Computed values

Calculations on C on Si's site with added H near the interface of nitrided SiO2 on the polar faces of 4H-SiC (4H-SiC (0001) Si-face/SiO₂ after nitridation, interface 1, 3.2 Å into the 4H-SiC) with HSE06 (remark: one site in one model; the passivant doesn't stay bonded at the defect; not checked against measurements) yield a binding energy (positive if bound) relative to interstitial H 4.9 Å into the 4H-SiC (Fermi level at the VBM of 4H-SiC) of 2.17 eV and a binding energy (positive if bound) relative to interstitial H 4.9 Å into the 4H-SiC (Fermi level at mid-gap of 4H-SiC) of 2.68 eV.